θ-CuAl2 (101)[010] STGB containing Ta substituted for Al, 1.08 solute atoms per nm² / r2SCAN (remark: not checked against measurements; a lower structure of the clean boundary exists) / segregation energy from the same sort of site in bulk CuAl2 (negative if bound) (most stable site): -0.14 eV